{"formula": "clean InN(000-1)-2×2 with In adatoms", "case": "reaction GeH4(g) → GeH3* + H* (dissociative adsorption; GeH3 goes to the In adatom and H to the N rest atom) at an adatom and the nearest rest atom (bare In and bare N), 1.30 nm² cell", "xc": "r2SCAN+rVV10", "remark": "not checked against measurements", "reactant adsorption energy (negative if bound) [eV]": -0.39, "E_rxn (product vs. separated reactants) [eV]": -3.21}
{"formula": "bare TiN(111), ending in Ti", "case": "etch step HF(g) → F (on 3 Ti) + H (on 3 Ti) (HF breaking its H-F bond), 0.93 nm² cell", "xc": "RPBE//r2SCAN+rVV10", "remark": "not checked against measurements; its electronic state is in doubt; r2SCAN+rVV10's magnetism here may be an artefact", "reactant adsorption energy before reaction (negative means binding) [eV]": -0.19, "product energy with respect to the separated reactants [eV]": -3.06}
{"formula": "α-cristobalite SiO2(101) slab with 4.9 single Si–OH groups per square nanometer of surface", "case": "reaction O-Ta(NMe2)4* + N2H4 → O-Ta(NMe2)3(NHNH2)* + HNMe2 (co-reactant's ligand exchange; following O-H* + Ta(NMe2)5 → O-Ta(NMe2)4* + HNMe2; the grafted Ta is bonded to one O of the surface), 1.63 nm² cell", "xc": "r2SCAN+rVV10", "remark": "not checked against measurements", "E_ads before reaction (negative = bound) [eV]": -0.82, "energy of reaction ΔEr (reactants and products both separated) [eV]": -0.24, "ΔE_rxn (separated reactants → separated products, best site found) [eV]": -0.53, "E(adsorbed products before desorption) − E(separated reactants) [eV]": -1.33, "desorption energy of the gas-phase product [eV]": 1.09}
{"formula": "Ge(111) with one H on each top Ge atom", "case": "etch step (*Ge)GeBr3 + Br(g) → *Ge• + GeBr4(g) (Br• breaking the last Ge-Ge back bond; once the site has reacted with 2 HBr), 1.25 nm² cell", "xc": "RPBE//r2SCAN+rVV10", "remark": "not checked against measurements; without the halogen atom's spin-orbit coupling", "reactant adsorption energy before reaction (negative means binding) [eV]": -0.22, "reaction energy at infinite separation of both reactants and products [eV]": -2.33}
{"formula": "otherwise H-covered diamond(001)-2×1", "case": "reaction PH3(g) → PH2* + H* (dissociative adsorption) at the two atoms of one dimer (bare C and bare C), 1.01 nm² cell", "xc": "HSE06-D3(BJ)//r2SCAN+rVV10 with a CCSD(T) cluster correction", "remark": "not checked against measurements", "reactant adsorption energy (negative if bound) [eV]": -0.25, "E_rxn (product vs. separated reactants) [eV]": -3.17}
{"formula": "hydroxylated monoclinic HfO2(-111), with 2.3 terminal OH and 2.3 bridging OH per nm²", "case": "reaction O-H* + SiH3Cl → O-SiH3* + HCl (first ligand exchange), 1.31 nm² cell", "xc": "rev-vdW-DF2//r2SCAN+rVV10", "remark": "not checked against measurements", "E_ads before reaction (negative = bound) [eV]": -1.19, "ΔE_rxn (separated reactants → separated products, best site found) [eV]": -0.21}
{"formula": "θ-TaN(0001), with a full layer of NH in the places of the next N", "case": "reaction N-H* + Hf(NMe2)4 → N-Hf(NMe2)3* + HNMe2 (first ligand exchange), 0.89 nm² cell", "xc": "RPBE//r2SCAN+rVV10", "remark": "not checked against measurements; its electronic state is in doubt", "reactant adsorption energy (negative if bound) [eV]": 0.88, "E_rxn (separated products vs. separated reactants) [eV]": 1.06, "reaction energy ΔE, separated reactants → separated products, at the most favorable site found [eV]": 0.93, "energy of reaction from isolated reactants to adsorbed products, before any product desorbs [eV]": 2.77}
{"formula": "β-Si3N4(10-10) with 4.5 NH2 and 4.5 NH per nm²", "case": "etch step (*N)Si(OH)3 + H2O(g) → *NH + Si(OH)4(g) (H2O breaking the last Si-N back bond; once the site has reacted with 2 H2O; the site also has a dative bond to *NH2), 1.32 nm² cell", "xc": "HSE06-D3(BJ)//r2SCAN+rVV10 with a ωB97M-V cluster correction", "remark": "not checked against measurements", "E_ads of the reactant (negative if bound) [eV]": -0.69, "energy of reaction for infinitely separated reactants and products [eV]": -0.12, "ΔE_rxn from isolated reactants to adsorbed products (before desorption) [eV]": -1.54, "desorption energy of the gas-phase product [eV]": 1.42}
{"formula": "MgF2(110) slab", "case": "ligand transfer F* + SnCl4 → Cl* + SnFCl3, which hands Cl to a top Mg atom (originally bonded to 5 F), 1.58 nm² cell", "xc": "RPBE//r2SCAN+rVV10", "remark": "not checked against measurements", "reactant adsorption energy before reaction (negative means binding) [eV]": 0.29, "energy of reaction from the isolated reactants to the adsorbed products, without desorption [eV]": 1.03, "reaction energy with the surface in its lowest-energy configuration found, separated reactants to separated products [eV]": 1.41}
{"formula": "Si(110) with one H on each top Si atom", "case": "etch step (*Si)(*SiH)2SiI + I(g) → (*SiH)2SiI2 + *Si• (I• breaking the Si-Si back bond), 1.25 nm² cell", "xc": "HSE06-D3(BJ)//r2SCAN+rVV10 with a ωB97M-V cluster correction", "remark": "not checked against measurements; without the halogen atom's spin-orbit coupling", "reactant adsorption energy before reaction (negative means binding) [eV]": -0.40, "product energy with respect to the separated reactants [eV]": -0.27}
{"formula": "bare (111)B face of GaAs reconstructed with 2×2 periodicity", "case": "reaction Ga(C2H5)3(g) → Ga(C2H5)2* + C2H5* (dissociative adsorption) at two atoms of one trimer (bare As and bare As), 1.66 nm² cell", "xc": "ωB97M-V//r2SCAN+rVV10", "remark": "not checked against measurements", "reactant adsorption energy (negative if bound) [eV]": -0.84, "reaction energy ΔE, separated reactants → product, at the most favorable site found [eV]": -1.40}
{"formula": "hydroxylated α-Al2O3(0001), with 15.3 bridging OH per nm²", "case": "reaction O-AlEt2* + H2O2 → O-AlEt(OEt)* + H2O (oxidant's insertion; following O-H* + AlEt3 → O-AlEt2* + C2H6; the grafted Al is bonded to one O and one OH of the surface), 1.37 nm² cell", "xc": "r2SCAN+rVV10", "remark": "not checked against measurements", "reactant adsorption energy (negative if bound) [eV]": -0.87, "E_rxn (separated products vs. separated reactants) [eV]": -4.50, "energy of reaction from isolated reactants to adsorbed products, before any product desorbs [eV]": -5.00, "desorption energy of the gaseous product [eV]": 0.50}
{"formula": "CaF2(111) slab", "case": "ligand transfer F* + HCl → Cl* + HF, which hands Cl to a top Ca atom (originally bonded to 7 F), 1.52 nm² cell", "xc": "HSE06-D3(BJ)//r2SCAN+rVV10", "remark": "not checked against measurements", "reactant adsorption energy before reaction (negative means binding) [eV]": -0.47, "reaction energy at infinite separation of both reactants and products [eV]": -0.33, "energy of reaction from the isolated reactants to the adsorbed products, without desorption [eV]": -0.71, "product desorption energy [eV]": 0.39}
{"formula": "bare GaN(10-10)", "case": "etch step CF3I(g) → CF3 (on 1 Ga) + I (on 1 Ga), where the CF3 is held only through its F, with no bond from its C to the surface (CF3I breaking its C-I bond), 0.99 nm² cell", "xc": "HSE06-D3(BJ)//r2SCAN+rVV10", "remark": "not checked against measurements", "E_ads of the reactant (negative if bound) [eV]": -1.08}
{"formula": "bare Si0.5Ge0.5(100) in the p(2×2) buckled-dimer reconstruction", "case": "etch step SF4(g) → F (on 1 Si) + SF3 (on 1 Ge) (SF4 breaking its S-F bond), 1.22 nm² cell", "xc": "RPBE//r2SCAN+rVV10", "remark": "not checked against measurements; one random arrangement of the alloy", "E_ads of the reactant (negative if bound) [eV]": 0.14, "energy of reaction (infinitely separated reactants to product) [eV]": -2.75}
{"formula": "bare (010) surface of β-Ga2O3", "case": "ligand transfer O* + BF3 → O-BF2* + F*, which hands F to a top Ga atom (originally bonded to 3 O), 1.37 nm² cell", "xc": "RPBE//r2SCAN+rVV10", "remark": "not checked against measurements; the surface is metastable, as it has a lower form", "reactant adsorption energy before reaction (negative means binding) [eV]": -1.26, "product energy with respect to the separated reactants [eV]": -1.78}
{"formula": "clean (111) surface of bixbyite In2O3", "case": "ligand transfer O* + TaF5 → O-TaF4* + F*, which hands F to a top In atom (originally bonded to 5 O), 1.78 nm² cell", "xc": "rev-vdW-DF2//r2SCAN+rVV10", "remark": "not checked against measurements", "reactant adsorption energy before reaction (negative means binding) [eV]": -2.22}
{"formula": "CdF2(111) slab", "case": "ligand transfer F* + BCl3 → Cl* + BFCl2, which hands Cl to a top Cd atom (originally bonded to 7 F), 1.50 nm² cell", "xc": "RPBE//r2SCAN+rVV10", "remark": "not checked against measurements", "reactant adsorption energy before reaction (negative means binding) [eV]": -0.06, "reaction energy at infinite separation of both reactants and products [eV]": -1.07, "energy of reaction from the isolated reactants to the adsorbed products, without desorption [eV]": -0.78, "product desorption energy [eV]": -0.29}
{"formula": "otherwise clean (110)-oriented InP surface", "case": "reaction AsH2C(CH3)3(g) + CH3* → AsHC(CH3)3* + CH4(g) (exchange with a surface group; the molecule's H atom bonds to the surface group's C atom, and the rest of the molecule stays on the surface) at a surface In atom, a neighbouring P bears H, 1.47 nm² cell", "xc": "rev-vdW-DF2//r2SCAN+rVV10", "remark": "not checked against measurements", "reactant adsorption energy (negative if bound) [eV]": -0.90, "E_rxn (separated products vs. separated reactants) [eV]": -1.10, "energy of reaction from isolated reactants to adsorbed products, before any product desorbs [eV]": -1.28, "desorption energy of the gaseous product [eV]": 0.18}
{"formula": "AlN(10-10) surface with one NH2 bonded to each topmost Al atom and one H to each topmost N atom", "case": "reaction N-AlMe(OiPr)* + NH2 → N-Al(OiPr)(CH2)* + NH3 (hydrogen abstraction by a radical; following N-H* + AlMe2(OiPr) → N-AlMe(OiPr)* + CH4; the grafted Al is bonded to one N and one NH2 of the surface), 0.93 nm² cell", "xc": "r2SCAN+rVV10", "remark": "not checked against measurements", "E_ads before reaction (negative = bound) [eV]": -0.42}
{"formula": "clean InAs(001)-β2(2×4)", "case": "reaction AsH2C(CH3)3(g) → AsHC(CH3)3* + H* (dissociative adsorption; AsHC(CH3)3 goes to the In atom and H to the As atom) at a threefold atom at the trench's edge and the dimer atom that it bears (bare In and bare As), 2.96 nm² cell", "xc": "HSE06-D3(BJ)//r2SCAN+rVV10", "remark": "not checked against measurements", "reactant adsorption energy (negative if bound) [eV]": -1.28, "E_rxn (product vs. separated reactants) [eV]": -1.19}
{"formula": "otherwise H-covered 4H-SiC(11-20)", "case": "reaction SiH2(g) + CH3* → CH2(SiH3)* (insertion in a surface bond) at a surface Si atom, a neighbouring C bears H, 1.07 nm² cell", "xc": "r2SCAN+rVV10", "remark": "not checked against measurements", "E_ads before reaction (negative = bound) [eV]": -0.48, "energy change on forming the product from the separated reactants [eV]": -2.77}
{"formula": "a-AlOF", "case": "ligand transfer F* + HI → I* + HF, which hands I to a top Al atom (originally bonded to 4 F and 2 O), 1.39 nm² cell", "xc": "rev-vdW-DF2//r2SCAN+rVV10", "remark": "not checked against measurements; one site of one small amorphous model; the starting site has a lower form", "reactant adsorption energy before reaction (negative means binding) [eV]": -0.59, "reaction energy at infinite separation of both reactants and products [eV]": 0.51, "energy of reaction from the isolated reactants to the adsorbed products, without desorption [eV]": 0.42, "product desorption energy [eV]": 0.09}
{"formula": "fluorinated w-ZnO(10-10) (11.9 F/nm²)", "case": "ligand transfer F* + SnCl2 → Cl* + SnFCl, which hands Cl to a top Zn atom (originally bonded to 4 F and 1 O), 1.34 nm² cell", "xc": "ωB97M-V//r2SCAN+rVV10", "remark": "not checked against measurements; the surface is metastable, as it has a lower form", "reactant adsorption energy before reaction (negative means binding) [eV]": -1.41, "reaction energy at infinite separation of both reactants and products [eV]": -0.33, "energy of reaction from the isolated reactants to the adsorbed products, without desorption [eV]": -1.87, "product desorption energy [eV]": 1.54}
{"formula": "adsorbate-free monoclinic WO3(001)", "case": "reaction AlMe3 → AlMe2* + Me* (dissociative adsorption), 1.08 nm² cell", "xc": "HSE06-D3(BJ)//r2SCAN+rVV10", "remark": "not checked against measurements; charge probably enters the slab's conduction band, so it's sensitive to the k-mesh and method", "reactant adsorption energy (negative if bound) [eV]": -1.12}
{"formula": "(100)-oriented β-ZrF4 surface", "case": "ligand transfer F* + TiBr4 → Br* + TiFBr3, which hands Br to a top Zr atom (originally bonded to 6 F), 1.54 nm² cell", "xc": "rev-vdW-DF2//r2SCAN+rVV10", "remark": "not checked against measurements", "reactant adsorption energy before reaction (negative means binding) [eV]": -0.47, "reaction energy at infinite separation of both reactants and products [eV]": 0.10, "energy of reaction from the isolated reactants to the adsorbed products, without desorption [eV]": -0.38, "product desorption energy [eV]": 0.48}